First-principles data

the aqueous equilibrium [Ag(H2O)5]⁺ + C2O4²⁻ ⇌ [Ag(C2O4)(H2O)2]⁻ + 3 H2O (ligand, in any protonation state: oxalate) was studied in LC-ωPBE-D3(BJ)/SMD//B3LYP-D4 with no outer waters (remark: the same calculation in ωB97M-V/SMD missed its lab check; the method's mean absolute error on like measurements is 8.8 log units; a structure keeps a stray imaginary mode), where its log10 of the stability constant at 25 °C equals 8.4. the gas-phase dissociative ionization e⁻ + BiMe → Bi + CH3⁺ + 2 e⁻ was studied in PBE0-D3(BJ)//ωB97X-D3(BJ) (remark: not checked against measurements), where its E$_{th}$ (thermochemical, 0 K) equals 11.80 eV. An O atom (bonded to 2 Ga and 1 Zn; 3.53 Å from the defect) at an O vacancy (charge +2; the missing O was bonded to 1 In and 2 Ga; nearest metals In at 2.2 Å, Ga at 3.0 Å, Ga at 3.0 Å, Zn at 3.1 Å and Ga at 3.4 Å) in a-In–Ga–Zn–O with cation ratio In:Ga:Zn = 1:1:2 was studied in LAK on r2SCAN geometries (remark: such values missed their lab check; a learned potential made the glass), where its C_Q (e²qQ/h) of ¹⁷O equals 4.34 MHz. Within r²SCAN, a dangling bond of Ge3≡Ge• type near the Ge(001)/GeO$_{2}$ interface (1.5 Å into the Ge from interface 2, total charge +1, reaction: Ge-H + H in a bond of the channel → bare Ge + H2) (remark: one path at one site in one model; the reactants have a lower arrangement; not checked against measurements) is found to have an IS energy vs. isolated DB⁰ + H$_{2}$(g) + h⁺ at the Ge VBM of 0.65 eV. the surface step MoF$_{6}$* + SiH$_{3}$* → MoF$_{5}$* + SiH$_{3}$F* on the silicon-terminated (110) face of Mo$_{3}$Si was studied in rev-vdW-DF2 (remark: this method puts whole depositions too far uphill), where its reaction energy with each species adsorbed separately equals -1.59 eV. Within r2SCAN+rVV10, a Hf atom (in C9H17HfN2; bonded to 2 N and 5 C, and to 2 Si of the surface) of the adsorbed product of the step HfCp(NMe2)3 → Hf(C5H5)(NMe2)2* + NMe2* on bare Si(100) p(2×2) surface with tilted dimers (adsorbate coverage of 0.85 per nm²) (remark: the product may have lower forms) is found to have a z coordinate relative to the highest non-hydrogen atom of the slab without adsorbate of 1.7 Å. Within ωB97M-V//ωB97X-D3(BJ), gaseous CuCp(CNMe) (name: (cyclopentadienyl)(methyl isocyanide)copper) (remark: not checked against measurements; the ion is at best metastable; a dipole-bound anion wouldn't show in this basis) is found to have an adiabatic electron affinity (AEA) of -0.06 eV. A Zn atom (with a share of the trapped electrons; neighbours O at 1.89, 1.94 and 2.07 Å; nearest metal In at 2.50 Å; 3.5 Å from the defect) at interstitial H (charge -1; as a hydroxyl; nearest metals Ga at 2.5 Å, Zn at 2.6 Å, Ga at 2.6 Å, In at 2.8 Å and Ga at 3.0 Å) in amorphous InGaZnO$_{4}$ cooled from the melt at 270 K/ps was studied in r2SCAN ΔSCF (remark: not checked against measurements; a learned potential made the glass; metals trap two of the electrons, and in HSE06 such forms are almost never as stable as charge +1; includes a lasting rearrangement of the glass; without the cell's charged background, about 0.2 eV higher per unit of positive charge), where its XPS chemical shift ΔE$_{b}$ of the Zn 2p level relative to its mean in the defect-free film equals -0.35 eV. Tricarbonyl(2,3-dimethylbutadiene)ruthenium adsorbed on a full inhibitor layer of acetic acid (bound by AcOH + OH* → C2H3O2* + H2O; 3.4 per nm²) on a-SiO$_{2}$ with a surface OH coverage of 4.1 per nm² (1.45 nm² supercell) was studied in r2SCAN+rVV10 (remark: not checked against measurements; one patch of a glass that a learned potential made; the slab has a lower form), where its E$_{ads}$ of the molecule (negative = bound) equals -0.78 eV. Within rev-vdW-DF2, the reaction 1/2 [RhCl(PF3)2]2(g) + SiHCl3(g) + 3/2 H2(g) → RhSi(s) + 2 PF3(g) + 4 HCl(g) (remark: this method missed its lab check, putting depositions too far uphill) is found to have an E$_{elec}$(products) − E$_{elec}$(reactants) of 1.68 eV, a reaction Gibbs energy at 200 °C with all gaseous species at partial pressures of 1 bar of -0.66 eV, a reaction Gibbs energy at 300 °C with all gaseous species at partial pressures of 1 bar of -1.11 eV and a reaction Gibbs energy at 400 °C with all gaseous species at partial pressures of 1 bar of -1.56 eV. An unsupported 2.18-nm-thick nanosheet with (111) faces, made of cubic nickel silicide (NiSi$_{2}$) in Fm$\bar{3}$m (slab of 21 atomic planes cleaved to leave Si 0.78 Å above the underlying Ni plane on each face, conduction along [10$\bar{1}$] at 300 K) was studied in PBEsol on rescaled r2SCAN geometries (remark: not checked against measurements), where its width-normalized ballistic conductance at ΔE$_{F}$ = -0.2 eV equals 12.5 G₀/nm, its width-normalized ballistic conductance at ΔE$_{F}$ = -0.1 eV equals 13.0 G₀/nm, its width-normalized ballistic conductance at ΔE$_{F}$ = +0.1 eV equals 15.5 G₀/nm and its width-normalized ballistic conductance at ΔE$_{F}$ = +0.2 eV equals 16.9 G₀/nm. Within transition-state theory on CCSD(T)//PBE0-D3(BJ) with Lindemann falloff, the gas-phase reaction Al(CH3)BrCl → AlBr + CH3Cl (remark: the same calculation in ωB97M-V missed its lab check on main-group rates) is found to have a log10 k (s⁻¹) at 300 °C in 100 Pa N$_{2}$ of -26.0. Within B2GP-PLYP-D3(BJ)//ωB97X-D3(BJ), the gas-phase dissociative ionization e⁻ + pyrrole → C4H4N⁺ (SMILES C1=C[N]C=C1) + H + 2 e⁻ (remark: this method's mean absolute error is over its lab check's limit; a ground state's spin is unsure) is found to have an E$_{th}$ (thermochemical, 0 K) of 13.08 eV. Within r2SCAN-D4//ωB97X-D3(BJ), the gas-phase reaction e + CH$_{2}$FO → HCHO + F⁺ + 2e (parent molecule: fluoromethoxy radical) (remark: not checked against measurements) is found to have an E$_{th}$ (thermochemical, 0 K) of 19.68 eV. the hydrolytic cleavage of the Si-Si bond of SiH$_{2}$(OH)-SiH$_{2}$F in liquid water (cluster model for Si) (in neat water with 3 additional explicit waters, associative route) was studied in B3LYP-D4/C-PCM (remark: this method missed its lab check), where its free energy rise between the two structures that determine the ωB97M-V barrier (25 °C) equals 104.1 kJ mol⁻¹. Within r²SCAN, an In atom (bonded to 6 O; 3.09 Å from the defect) at interstitial H (charge -1; as a hydroxyl; nearest metals Zn at 2.3 Å, Zn at 2.5 Å, In at 2.5 Å, In at 2.8 Å and Ga at 3.0 Å) in a-In–Ga–Zn–O with cation ratio In:Ga:Zn = 3:1:1 (remark: not checked against measurements; a learned potential made the glass; metals trap two of the electrons, and in HSE06 such forms are almost never as stable as charge +1; includes a lasting rearrangement of the glass; without the cell's charged background, about 0.2 eV higher per unit of positive charge; with the core hole its sign may differ) is found to have an initial-state In 1s core-level shift (CLS) from the mean In binding energy in the defect-free film of -0.03 eV and an initial-state In 1s core-level binding energy shift relative to the same atom in the defect-free structure of 0.05 eV. gaseous SeMe(SiH3) (name: methyl(silyl)selenium) was studied in ωB97M-V without VV10//ωB97X-D3(BJ) (remark: not checked against measurements), where its orientationally averaged static electronic polarizability equals 10.6 Å^3. 3L-WSe$_{2}$ with AbA/BaB/AbA stacking order (site letters run upward through the stack, cations lowercase and anions uppercase) was studied in LDA (remark: not checked against measurements), where its separation of the closest atomic planes of layers 1 and 2 (numbered bottom to top) equals 3.069 Å and its separation of the closest atomic planes of layers 2 and 3 (numbered bottom to top) equals 3.069 Å. Within scalar-relativistic LDA, an isolated pair of neutral K and Ag atoms (lowest electronic state found, classical scattering by the repulsive part of the potential, by centre-of-mass energy) (remark: not checked against measurements) is found to have a transport cross-section σ$_{tr}$ at E = 100 eV of 4.02 Å², a transport cross-section σ$_{tr}$ at E = 300 eV of 2.46 Å², a transport cross-section σ$_{tr}$ at E = 1000 eV of 1.34 Å² and a transport cross-section σ$_{tr}$ at E = 3000 eV of 0.664 Å². wurtzite AlN with Lu on 33.3% of the cation sites (stress-free, one quasi-random Al32Lu16N48 cell) was studied in r2SCAN+rVV10, where its c-axis longitudinal speed of sound under open-circuit conditions equals 6.63 km/s. SiCl$_{2}$CH$_{3}$ adsorbed on Si-terminated PtSi(011) (axes b < a < c) was studied in rev-vdW-DF2, where its total net Bader charge summed over the adsorbate atoms equals -0.02 e, its adsorbate-induced work function change, one adsorbate per 1.58 nm² equals 0.02 eV and its wavenumber of the stiffest harmonic adsorbate mode equals 3029 cm⁻¹. the I⁻ + SnCl$_{2}$⁺ ion-pair channel of gas-phase SnCl$_{2}$I under electron impact was studied in CCSD(T)//ωB97X-D3(BJ) (remark: not checked against measurements), where its E$_{th}$ (thermochemical, 0 K) equals 7.75 eV. SiH3(NEt2) adsorbed on Ru(0001), with a quarter layer of O in hcp hollows (2×2) (adsorbed without dissociation, 0.99/nm²) was studied in rev-vdW-DF2 (remark: not checked against measurements; at best metastable, as a reacted form is lower in r2SCAN+rVV10), where its adsorption energy (negative if bound) equals -1.32 eV. Nb(CH$_{3}$)$_{3}$Cl$_{2}$/NbSi$_{2}$(10$\bar{1}$2) (Si-terminated) was studied in optB88-vdW//rev-vdW-DF2 (remark: the same calculation in rev-vdW-DF2 missed its lab check), where its adsorption energy E$_{ads}$ (negative = bound) equals -1.56 eV and its reaction energy to form it from solid niobium and gaseous CH$_{4}$, HCl and H$_{2}$ equals -0.56 eV.